Simulation summary

LiRhS2 (P-3m1) by r2SCAN+D3(BJ)-ATM (remark: doubtful) → orientationally averaged electronic relative permittivity ε_r,∞ 11.90, directionally averaged long-wavelength refractive index 3.450
CdGeTeO6 (#149) by HSE → electron effective mass m* 0.29 m₀
Cs2SnCl2I2 (I4/mmm), +1.6% biaxial strain in the (100) plane, other dimensions held by PET-OMAD-S+D3(BJ) (machine-learned potential) → wavenumber of the lowest-lying optical phonon at the Brillouin zone centre (negative if imaginary) 24.75 cm^-1
Li3UO4 (I4/mmm), +2% uniaxial strain along [100] by PET-OMat-S (machine-learned potential) → wavenumber of the lowest-lying optical phonon at the Brillouin zone centre (negative if imaginary) 121.0 cm^-1
Ti2TaCd (#225) by LAK → cell volume per atom 19 Å³/atom
Y3TaN4 (#65) by PET-OMAD-S (machine-learned potential) → arithmetic mean of the Voigt and Reuss shear moduli 135.5 GPa, Young's modulus (Voigt–Reuss–Hill average) 330.9 GPa, Poisson's ratio (Voigt–Reuss–Hill average) 0.221, longitudinal sound velocity v_l (polycrystalline) 6.841 km/s, transverse elastic wave velocity in the polycrystal 4.093 km/s, elastic-constant Debye temperature T_D 574.6 K
SrRuO3 (I4/mcm), +1% biaxial strain in the (110) plane, other dimensions held by WC → magnetization M 0.3 μB per atom [expt.: unstrained SrRuO3 (orthorhombic perovskite, Pnma): saturation moment per atom = 0.28 μB]
Pd5Cu (#123) by r²SCAN → cell volume per atom 14 Å³/atom